LaPdZnGe2 (I-4m2), +2% isotropic strain within the (110) plane by HSE06 hybrid DFT => density of states within about 0.2 eV of the Fermi level 0.190 states/eV per atom, energy relative to the unstrained cell 8.083 meV/atom, mean in-plane stress, positive in tension 3.320 GPa
BaAgSi6 (P4/mmm) by DFT (PBEsol) (remark: doubtful) => density of states within about 0.2 eV of the Fermi level 0.359 states/eV per atom